DFT results

| formula | case | theory | remark | result |
|---|---|---|---|---|
| gas-phase ligand-exchange reaction WH(O)2Cl + BH3 → WH2(O)2 + BH2Cl | - | ωB97M-V//ωB97X-D3(BJ) | not checked against measurements | ΔH<sub>r</sub>(T = 298 K) 50.1 kJ/mol; free enthalpy of reaction Δ<sub>r</sub>G at 100 °C and 1 bar 47.6 kJ/mol; free enthalpy of reaction Δ<sub>r</sub>G at 200 °C and 1 bar 47.0 kJ/mol; free enthalpy of reaction Δ<sub>r</sub>G at 300 °C and 1 bar 46.5 kJ/mol; free enthalpy of reaction Δ<sub>r</sub>G at 400 °C and 1 bar 46.0 kJ/mol |
| a free-standing (001) film of 6 cation layers cut from tetragonal (P42/nmc) Hf0.5Zr0.5O2 | indexed on a 3.6 × 3.6 × 5.2 Å cell, Hf and Zr in alternate planes, at +1.5% biaxial strain, bare | HSE06 on r2SCAN+rVV10 geometries | this method missed its lab check; it may have no barrier to the lower form; only metastable; the k-mesh can miss a band edge | IE from the bulk valence band edge (two-face mean) 8.66 eV |